First-principles data

r2SCAN+rVV10 predicts that a C atom (in CO; bonded to O, and to Ir of the surface; one of 2 alike) of reacted dicobalt hexacarbonyl tert-butylacetylene (split into C10H9Co2O4 (on Ir), 2 × CO (on Ir) and H (on Ir)) on clean Ir(111) surface (coverage 0.63 per nm²) (remark: other products may be lower) has a d_C-O of 1.15 Å, a C–Ir bond length to the surface of 1.84 Å and a Δz above the uppermost heavy atom of the adsorbate-free surface of 2.0 Å. RPBE at r2SCAN's lattice gives a C dopant on an O site neighboring a Si dopant on a Hf site in polar orthorhombic hafnium oxide [Pca2$_1$, No. 29] (charge +2, at a 4-fold site of O, C1 symmetry) (remark: the structure may be metastable in r2SCAN) a minimum C-O bond distance at the defect in the 96-site cell with one k-point of 1.459 Å and an average distance between the defect Si and its 3 neighbouring O atoms in a supercell of 96 lattice sites sampled at a single k-point of 1.683 Å.